First-principles data

Q: What does HSE06 give for substitutional Y on the Mg site (site 2 of 2) in CdMg$_{3}$O$_{6}$Zn$_{2}$ (P-4m2, no. 115) (sublattice concentration 1/12)?
A: The calculated widest band gap in the vicinity of the Fermi level is 2.269 eV and the calculated energy of the lowest unoccupied state relative to the highest occupied state is 0.000 eV.

Task: estimate the r2SCAN result for substitutional Sb on the Si site (next to 2 Ag and 1 Si) in Ag$_{2}$Si$_{4}$Y$_{3}$ (C2/m, no. 12) (sublattice concentration 1/12).
Answer: density of electronic states g(E) within roughly 0.4 eV on either side of the Fermi level 0.346 states/eV per atom

Task: estimate the HSE06+D3 result for a sheet of Sn3GeS4Se4 (Pm) (2 layers).
Answer: mean distance to the closest neighbouring atom 2.541 Å, out-of-plane distance between the outermost atoms 9.559 Å and mean spacing of neighbouring layers 6.260 Å

Q: What does SevenNet-l3i5 (machine-learned potential) give for substitutional P on the O site (site 1 of 3) in O$_{3}$Sr$_{2}$Zn (Pnma, no. 62) (sublattice concentration 1/24)?
A: The substitution energy E$_{sub}$ is 4.17 eV.

Q: What does r2SCAN give for Pb4Bi2IBr (P2/m)?
A: The calculated density is 8.286 g/cm3, the mean distance to the closest neighbouring atom is 3.248 Å, the average distance between I and its 6 nearest neighbours is 3.459 Å and the average distance between Br and its 6 nearest neighbours is 3.422 Å.

Q: What does r2SCAN give for a (11-20)-oriented slab of BaF$_{6}$Ni (~11 Å thick, outermost F replaced by Cl)?
A: The magnetization M is 0.12 μB per atom.

Q: What does PBEsol give for a neutral Cd vacancy (site 2 of 2) in MgCd2Hg2S5 (Imm2) (30-atom cell)?
A: The calculated widest band gap in the vicinity of the Fermi level is 0.743 eV and the calculated energy of the lowest unoccupied state relative to the highest occupied state is 0.000 eV.

Task: estimate the MS-B86bl result for the (100) face of Hg$_{2}$MgSe$_{5}$Zn$_{2}$ (I-4m2, no. 119) (8.3 Å thick film).
Answer: VBM depth below vacuum 5.45 eV

Q: What does PBEsol give for the (001) face of GeNbTa (Pnma, no. 62) (12.7 Å thick film)?
A: The γ$_{surf}$ is 2.42 J m⁻².

Task: estimate the r2SCAN result for a (110)-oriented slab of Al$_{3}$Zn (~8 Å thick ({100} of the parent cubic lattice), outermost Al replaced by In) (remark: doubtful).
Answer: density of electronic states g(E) within roughly 0.2 eV on either side of the Fermi level 0.446 states/eV per atom

Q: What does HSE06 give for substitutional Ga on the Cd site (site 1 of 3) in Cd$_{3}$HgS$_{5}$Zn (P1, no. 1) (sublattice concentration 1/9)?
A: The calculated widest band gap in the vicinity of the Fermi level is 1.565 eV and the calculated energy of the lowest unoccupied state relative to the highest occupied state is 0.000 eV.

Q: What does PBEsol+DMFT give for CuNi$_{3}$ (Imm2, no. 44)?
A: The maximum long-time d-shell magnetic moment in the paramagnetic phase is 0.312 Bohr magnetons, the instantaneous d-shell moment (maximum over sites) is 1.024 Bohr magnetons and the quasiparticle mass enhancement is 2.267.